Calculated properties

With MACE-MPA-0 (machine-learned potential), we obtain for P substituting for As (next to 3 Ga and 3 Ti) in Ti2GaAs3 [P-6m2] (1 in 12) a substitution energy of -0.32 eV.

With PBEsol+D3(BJ), we obtain for indium-site silicon (next to 1 In and 3 Se) in ordered In₀.₇₅Ga₀.₂₅Te₀.₂₅Se₀.₇₅ [P3m1] (dopant: Si, 16.7%) a theoretical highest occupied to lowest unoccupied eigenvalue gap of 0.000 eV.

Calculations on ordered CdS₀.₆Se₀.₄ [R3̄m] with MACE-MPA-0 (machine-learned potential) yield a volume per atom of 22.0 Å3/atom.

Calculations on As₂Ni [Fm3̄m] with PET-OMat-S (machine-learned potential) yield a bulk modulus B_0 of 120 GPa.

With GGA-PBE, we obtain for AlGaO₃ [R3c] a CBM effective mass of 0.35 m₀.

Calculations on a (001)-oriented surface of RuSiTi [Pnma] (thickness t = 7.2 Å) with GGA-PBE yield a γ_surf of 2.42 J/m^2.

With BLYP, we obtain for a neutral Sb-on-Cd antisite (4-fold site) in SrCd2PSb [P3m1] (30-atom cell) a density of states N(E) averaged over approximately E_F ± 0.4 eV of 0.131 states/eV per atom.

Calculations on ScInAlN3 [P3m1] with GGA-PBE yield a formation enthalpy of -0.83 eV per atom.

With PET-OMAD-S (machine-learned potential), we obtain for neutral aluminum on the gallium site (site 1 of 2) in ordered Ga₀.₅Al₀.₅As [Cm] (32-atom simulation cell, with respect to the elemental phases) an E_f of -0.25 eV.

With r²SCAN, we obtain for a (010)-oriented surface of AuGa [Pnma] (thickness t = 7.5 Å) (remark: doubtful: it includes the strain energy of another functional's geometry) a γ_surf of 0.93 J/m^2.

Calculations on a (112̄0)-oriented surface of ordered Mg₀.₅Cd₀.₂₅Zn₀.₂₅O [P3m1] (thickness t = 5.0 Å) with GGA-PBE yield an electron affinity χ of 3.88 eV.

Calculations on ordered W₀.₅Mo₀.₅N [P3m1] with PW91 yield a density of states N(E) averaged over approximately E_F ± 0.2 eV of 0.646 states/eV per atom.

Calculations on ordered Mg₀.₂₅Zn₀.₇₅O [Cmc2₁] with GGA-PBEsol yield a volume per atom of 11.8 Å3/atom.

With GGA-PBEsol, we obtain for a (0001)-oriented surface of AlCo₂Si₂ [P3̄m1] (thickness t = 9.3 Å) a work function Φ of 4.91 eV.

Calculations on A-type O₃Y₂ [P3̄m1] with revPBE yield a theoretical bandgap of 4.23 eV. Experiment gives O3Y2 (Ia-3) a band gap of 5.6 eV (approximate).

Calculations on a (001)-oriented surface of BFe [Pnma] (thickness t = 7.9 Å) with GGA-PBE yield a density of states N(E) averaged over approximately E_F ± 0.2 eV of 0.650 states/eV per atom, an electron spin polarization in an energy window around E_F of -42.14 % and a largest single-site spin moment (m_max) of 1.891 Bohr magnetons.

Calculations on a (010)-oriented surface of ordered Hf₀.₅Zr₀.₅O₂ [Pmmn] (thickness t = 3.6 Å) with GGA-PBEsol yield an electron affinity χ of 2.51 eV.

Calculations on hafnium-site tantalum in ordered Hf₀.₅Zr₀.₂₅Ti₀.₂₅O₂ [P4̄2m] (on 1 of 4 sublattice sites) with GGA-PBEsol yield a total magnetization of the cell of 0.999 Bohr magnetons and a largest single-site spin moment (m_max) of 0.378 Bohr magnetons.

With GGA-PBE, we obtain for a (101̄1)-oriented surface of Al₂CaGe₂ [P3̄m1] (thickness t = 9.7 Å) a work function Φ of 4.18 eV.

With HSE06@PBE, we obtain for the (11-20) surface of GaBAsSb [R3m] (7.7 Å film) an ionization potential of 5.12 eV.

Calculations on the neutral zirconium vacancy (next to 3 C and 3 N) in CHfN₂Zr₂ [P3m1] (simulation box of 24 atoms) with r²SCAN yield an average outward relaxation of the first-neighbor shell around the defect of 0.103 Å and a largest atomic shift in the host crystal of 0.137 Å.

With r²SCAN, we obtain for a neutral native tungsten interstitial in zeta-Fe2N-type CW₂ (simulation box of 24 atoms) a density of states N(E) averaged over approximately E_F ± 0.4 eV of 0.424 states/eV per atom.

With GGA-PBE, we obtain for Ni substituting for Be in antifluorite Be2B [Fm-3m] (1 in 32) a lattice parameter along the a axis of 4.584 Å, an average distance from the dopant site to its 4 nearest neighbors of 1.962 Å and a volumetric strain based on volume per atom of 0.923 %.

Calculations on a (112̄0)-oriented surface of ordered In₀.₆Ga₀.₄As [Cm] (thickness t = 4.2 Å) with GGA-PBEsol yield an electron affinity χ of 3.69 eV.

Calculations on nitrogen-site carbon in AlN (biaxial ε_∥ = +2.4% on (0001), doping level 1/24) with HSE06+D3(BJ)-ATM yield a theoretical largest gap near E_F of 3.232 eV, a theoretical highest occupied to lowest unoccupied eigenvalue gap of 1.680 eV, a total magnetization of the cell of 1 Bohr magnetons and a largest single-site spin moment (m_max) of 0.381 Bohr magnetons. In experiments on undoped AlN (P63mc), the band gap is 6.02 eV.

With r2SCAN+D3(BJ), we obtain for an ultrathin sheet of ClOTi [Pmmn] (1L) a formation enthalpy of -2.56 eV per atom.

Calculations on the (100) surface of SnGeO4 [Cmmm] (12.9 Å film) with PBE0@PBE yield a theoretical E_g (direct) of 3.100 eV.

With DFT-LDA, we obtain for the neutral oxygen vacancy (site 2 of 2) in ordered MgGe₀.₅Si₀.₅O₃ [R3] (40-atom simulation cell, with respect to the elemental phases) (remark: doubtful: it includes the strain energy of another functional's geometry) an E_f of 6.62 eV.

With MACE-MPA-0+D3(BJ) (machine-learned potential), we obtain for ordered Sn₀.₅Ge₀.₅SSe [Pm] a volume per atom of 22.5 Å3/atom.

With GGA-PBEsol, we obtain for Cl₃HRb₄ [P4/mmm] (remark: without LO-TO splitting) an ω_max(Γ) of 534 cm-1.

Calculations on Ag₃Cd₂Li [P3̄m1] with DFT-LDA yield a formation enthalpy of -0.17 eV per atom.

With rSCAN, we obtain for neutral tungsten on the molybdenum site in Mo₂Si₆W [C222] (36-atom simulation cell, with respect to the elemental phases) (remark: doubtful: it includes the strain energy of another functional's geometry) an E_f of 0.59 eV.